Calculated properties

DFT-r2SCAN gives Pr3Si6N11 (P4bm) an in-plane (ab) electron effective mass of 1.6 m₀ and an electron effective mass along the c axis of 1.5 m₀. DFT-r2SCAN predicts that Na3PbF6 (R3) has an in-plane (ab) electron effective mass of 3.6 m₀ and an electron effective mass along the c axis of 2.8 m₀. DFT-r2SCAN gives Cs2KReO4 (I-4) an in-plane (ab) electron effective mass of 1.2 m₀ and an electron effective mass along the c axis of 1.8 m₀. DFT-r2SCAN gives potassium mercury fluoride (K6HgF8) (R-3) an in-plane (ab) electron effective mass of 1.1 m₀ and an electron effective mass along the c axis of 1.2 m₀. DFT-r2SCAN gives Ba4B11O20F (Cmc2_1) an electron effective mass along [100] of 0.66 m₀, an electron effective mass along the c axis of 0.70 m₀ and an electron effective mass along [010] of 0.77 m₀. r2SCAN+rVV10 gives Ru(NH3)2(NO)Cl3 (P21/c) a me* at 2° from a of 6.4 m₀, an electron effective mass along [010] of 7.0 m₀ and a me* (2° from c*) of 15 m₀. r2SCAN+rVV10 gives SnSbS2Br (P2_1/m) an electron effective mass along [010] of 0.22 m₀, an electron effective mass at 4° from [10−1] of 0.31 m₀ and an electron effective mass at 18° from [101] of 0.85 m₀. DFT-r2SCAN predicts that europium aluminum hydride (EuAlH5) (P2_12_12_1) has an electron effective mass along [100] of 0.43 m₀, an electron effective mass along [010] of 0.58 m₀ and an electron effective mass along the c axis of 1.7 m₀. DFT-r2SCAN predicts that calcium zinc tin fluoride (CaZnSnF6) (P312) has an in-plane (ab) electron effective mass of 0.77 m₀ and an electron effective mass along the c axis of 0.62 m₀. DFT-r2SCAN predicts that Na3Mg2IrO6 (C2/m) has an electron effective mass along [100] of 1.6 m₀ and an electron effective mass along [010] of 2.3 m₀. DFT-r2SCAN gives Mg7H4As6O24 (P-1) a me* at 18° from the (100) plane normal of 0.44 m₀, an electron effective mass at 19° from [01−1] of 0.46 m₀ and an electron effective mass at 8° from [1−1−1] of 0.48 m₀. r2SCAN+rVV10 gives Li3ScBr6 (C2) a me* at 6° from the (100) plane normal of 3.4 m₀, an electron effective mass in a direction tilted 6 degrees from the c axis of 4.7 m₀ and an electron effective mass along [010] of 4.7 m₀.